First-principles data

| crystal | space group | case | functional | remark | result | lab value |
|---|---|---|---|---|---|---|
| YbCuAl2 | C2/m, monoclinic | - | TM | - | density of states within about 0.4 eV of the Fermi level 0.409 states/eV per atom | - |
| Ti2AlC MAX phase | P63/mmc | Pt substituting for Ti, 6.25% Pt | MN15-L | - | density of states within about 0.4 eV of the Fermi level 0.403 states/eV per atom | - |
| ScHf3Ir12 | P4/mmm, tetragonal | - | rev-vdW-DF2 | - | density of states within about 0.4 eV of the Fermi level 0.831 states/eV per atom | - |
| FeAl2 | Fd-3m, cubic | neutral aluminum vacancy (VAl) (12-fold site), 24-atom simulation cell | r²SCAN | - | density of states within about 0.4 eV of the Fermi level 0.672 states/eV per atom | - |
| VPd11 | Cmmm, orthorhombic | - | HSEsol | - | density of states within about 0.4 eV of the Fermi level 0.776 states/eV per atom | - |
| ordered Ta0.25Nb0.75P | Cm, monoclinic | - | GGA-PBEsol | doubtful: the average over energy may be far from the value at the Fermi level itself, and can even change the other way | density of states within about 0.4 eV of the Fermi level 0.229 states/eV per atom | - |
| LaFeGe2 | P2_1/m, monoclinic | - | HSE06 | - | density of states within about 0.4 eV of the Fermi level 0.363 states/eV per atom | - |
| LaCoNi | P-6m2, hexagonal | neutral hydrogen at an interstitial site (H_i), 24-atom simulation cell | HSE06 | - | density of states within about 0.4 eV of the Fermi level 0.391 states/eV per atom | - |
| perovskite Ti3AlC | - | bromine atom occupying a carbon lattice site (BrC), x_Br = 25% | GGA-PBEsol | - | density of states within about 0.4 eV of the Fermi level 0.799 states/eV per atom | - |
| Ag3Pt2Cu3 | C2/m, monoclinic | - | LDA | - | density of states within about 0.4 eV of the Fermi level 0.368 states/eV per atom | - |
| Nb2C | P-3m1, trigonal | copper atom occupying a niobium lattice site (CuNb), sublattice concentration 1/18 | r2SCAN+D3(BJ) | - | density of states within about 0.4 eV of the Fermi level 0.398 states/eV per atom | - |
| Zr3MoSi2 | Pmc2_1, orthorhombic | - | GGA-PBEsol | - | density of states within about 0.4 eV of the Fermi level 0.701 states/eV per atom | - |
| Zr4SiC2 | P21/m | neutral Zr vacancy (16-fold site), 28-atom cell | HISS | - | density of states within about 0.4 eV of the Fermi level 0.377 states/eV per atom | - |
| Sr2Mg2GaSn | Pmc2_1, orthorhombic | - | LDA | - | density of states within about 0.4 eV of the Fermi level 0.506 states/eV per atom | - |
| Zr5TaGe4 | P4/m | - | mTASK | - | density of states within about 0.4 eV of the Fermi level 0.540 states/eV per atom | - |
| Hf3Rh2Co | P4/mmm, tetragonal | iridium atom occupying a rhodium lattice site (IrRh), x_Ir = 12.5% | rev-vdW-DF2 | - | density of states within about 0.4 eV of the Fermi level 0.904 states/eV per atom; spin polarisation near the Fermi level -2.92 %; largest spin moment on one atom 0.448 μB | - |
| Mn3Ge | P6_3/mmc, hexagonal | silver atom occupying a germanium lattice site (AgGe), x_Ag = 25% | HSE06 | - | density of states within about 0.4 eV of the Fermi level 0.428 states/eV per atom; spin polarisation near the Fermi level -43.21 %; net spin moment of the cell 51.6 μB; largest spin moment on one atom 4.372 μB | - |
| LaAl2Si2 | I4/mmm, tetragonal | neutral silicon on the aluminum site (SiAl), 45-atom simulation cell | WC | - | density of states within about 0.4 eV of the Fermi level 0.536 states/eV per atom | - |
| BaNb7O9 | P4/mmm | - | LDA (VWN) | - | density of states within about 0.4 eV of the Fermi level 0.282 states/eV per atom | - |
| BaCa2LaCu | P4/mmm | neutral Ar interstitial, 30-atom cell | GGA-PBEsol | - | density of states within about 0.4 eV of the Fermi level 1.156 states/eV per atom | - |
| YPt2Zn | P4/mmm, tetragonal | - | GGA-PBEsol | - | density of states within about 0.4 eV of the Fermi level 0.248 states/eV per atom | - |
| Hf3Zr2C2N3 | C2/m, monoclinic | titanium atom occupying a zirconium lattice site (TiZr), sublattice concentration 1/6 | HSEsol+SOC | - | density of states within about 0.4 eV of the Fermi level 0.194 states/eV per atom | - |
| TaNb2ReS8 | Imm2, orthorhombic | neutral sulfur vacancy (VS) (site 2 of 4), 24-atom simulation cell | HSE06 | - | density of states within about 0.4 eV of the Fermi level 0.166 states/eV per atom | - |
| Sr2AuZn3 | Fmmm, orthorhombic | neutral strontium interstitial (Sr_i), 36-atom simulation cell | GGA-PBEsol | - | density of states within about 0.4 eV of the Fermi level 0.620 states/eV per atom | - |
| Mn4GeS8 | R-3m, rhombohedral | neutral sulfur vacancy (VS) (3-fold site), 26-atom simulation cell | BEEF-vdW | - | density of states within about 0.4 eV of the Fermi level 0.538 states/eV per atom; spin polarisation near the Fermi level -4.73 %; net spin moment of the cell 28.75 μB; largest spin moment on one atom 4.069 μB | - |
| theta-TaN | P-6m2 | - | HSE06 | - | density of states within about 0.4 eV of the Fermi level 0.025 states/eV per atom; shear modulus (Hill average) 276.5 GPa; Young's modulus (Hill average) 665.2 GPa; elastic constant C11 720.0 GPa; elastic constant C12 215.0 GPa; elastic constant C13 146.3 GPa | TaN (hexagonal): Young's modulus 590 GPa |
| D022 TaAl3 | - | lanthanum atom occupying a tantalum lattice site (LaTa), sublattice concentration 1/9 | r²SCAN | - | density of states within about 0.4 eV of the Fermi level 0.210 states/eV per atom | - |
| PuPt2Si2 | P4/nmm, tetragonal | gallium atom occupying a silicon lattice site (GaSi) (4-fold site), x_Ga = 25% | GGA-PBEsol | not the ground state | density of states within about 0.4 eV of the Fermi level 1.787 states/eV per atom; spin polarisation near the Fermi level 70.45 %; net spin moment of the cell 10.57 μB; largest spin moment on one atom 4.936 μB | - |
| YNi3AlB | P6/mmm, hexagonal | neutral carbon at an interstitial site (C_i), 36-atom simulation cell | BEEF-vdW | - | density of states within about 0.4 eV of the Fermi level 0.581 states/eV per atom | - |
| Sc4ZrTaCo6 | I4/mmm, tetragonal | - | r²SCAN | - | density of states within about 0.4 eV of the Fermi level 0.407 states/eV per atom; spin polarisation near the Fermi level 52.55 %; shear modulus (Hill average) 74.27 GPa; Young's modulus (Hill average) 185.5 GPa; largest spin moment on one atom 1.245 μB; energy of mixing from Sc2ZrCo3 and Sc2TaCo3 in the P4/mmm structure 5.485 meV/atom | - |
| ordered Ta0.75Nb0.25Ru3 | Im-3m, cubic | - | GGA-PBEsol | - | density of states within about 0.4 eV of the Fermi level 1.096 states/eV per atom; shear modulus (Hill average) 146.7 GPa; Young's modulus (Hill average) 378.9 GPa; highest zone-centre vibration of the computed cell 211.9 cm⁻¹; energy of mixing from NbRu3 and TaRu3 in the Pm-3m structure -0.410 meV/atom; Poisson's ratio (Hill average) 0.292 | - |
| Sc4ZrCu | P4/mmm | neutral Sc-on-Zr antisite, 24-atom cell | HSE06 | - | density of states within about 0.4 eV of the Fermi level 0.876 states/eV per atom | - |